{"formula": "Sn(100) on MgO(110) (rock salt structure)", "xc": "r²SCAN+rVV10 with HSE06 band edges", "electron barrier [eV]": 2.92}
{"formula": "interface between Pd(111) and LiGaO2(010)", "xc": "r²SCAN+rVV10", "remark": "this method failed a lab check: a work of adhesion's change between two substrates", "work of separation [J/m²]": 1.35, "work of adhesion (at most twice the metal's surface energy) [J/m²]": 1.35, "contact angle [degrees]": 107}
{"formula": "tetragonal RbAlF4(001) covered by tetragonal ZnGa2Se4(100)", "xc": "r²SCAN+rVV10", "work of separation [J/m²]": 0.103, "shortest distance across [Å]": 3.42, "interface dipole [eV]": 0.207}
{"formula": "orthorhombic AgCuS(010)/cubic BaSnO3(100) heterostructure", "xc": "r²SCAN+rVV10 with HSE06 band edges", "valence offset (film less substrate) [eV]": 1.64, "conduction offset (film less substrate) [eV]": 0.180}
{"formula": "tetragonal CuGaS2(110) covered by pyrochlore Ca2Ta2O7(110)", "xc": "r²SCAN+rVV10", "work of separation [J/m²]": 0.738, "shortest distance across [Å]": 1.89, "interface dipole [eV]": -1.02}
{"formula": "SiO2(001) [P43212]/kesterite Cu2ZnSnS4(001) heterostructure", "xc": "r²SCAN+rVV10 with HSE06 band edges", "valence offset (film less substrate) [eV]": -3.37, "conduction offset (film less substrate) [eV]": 2.89}
{"formula": "GeNbTe6", "sg": "C2/m", "xc": "r²SCAN", "energy of formation [eV per atom]": -0.2}
{"formula": "Im-3m Fe(110) on Fm-3m K2SiF6(110)", "xc": "r²SCAN+rVV10", "shortest distance across [Å]": 2.21, "interface dipole [eV]": 1.30}
{"formula": "bilayer with TiNBr on top of WSSe", "xc": "r²SCAN+rVV10", "remark": "unreliable, as it has next to no gap", "binding energy [meV/Å²]": 13.9, "spacing [Å]": 3.54, "interface dipole [eV]": 0.324}
{"formula": "rhombohedral SmSI(0001)/rhombohedral Ba3Nb2O8(01-12) heterostructure, lattice match 2", "xc": "r²SCAN+rVV10 with HSE06 band edges", "remark": "4f levels left out", "valence offset (film less substrate) [eV]": 0.260, "conduction offset (film less substrate) [eV]": -2.75}
{"formula": "Hf2Y2O5Se2", "sg": "I4/mmm", "xc": "HSE", "computed band gap [eV]": 3.0}
{"formula": "hexagonal MgTe(11-20)/cubic GaP(100) heterostructure", "xc": "r²SCAN+rVV10 with HSE06 band edges", "valence offset (film less substrate) [eV]": -0.575, "conduction offset (film less substrate) [eV]": 0.325}
{"formula": "antiperovskite Sr3BiN(100) covered by layered antiperovskite Na4OI2(001)", "xc": "r²SCAN+rVV10", "work of separation [J/m²]": 0.352, "shortest distance across [Å]": 2.64, "interface dipole [eV]": 0.204}
{"formula": "orthorhombic Bi2TeO6(010) covered by orthorhombic ScGe(111)", "xc": "r²SCAN+rVV10", "shortest distance across [Å]": 1.85, "interface dipole [eV]": -1.90}
{"formula": "Pd on InAs(001)", "xc": "r²SCAN", "interface energy [J/m²]": -0.754}
{"formula": "bilayer with MoSeTe on top of Mo0.5W0.5Te2", "xc": "HSE06 with r²SCAN's spin-orbit shift", "computed lower sheet's gap [eV]": 1.29, "computed upper sheet's gap [eV]": 1.59}